Computed values

When SSe2 (#5) is calculated with HSE06, the calculated E_g is 2.06 eV.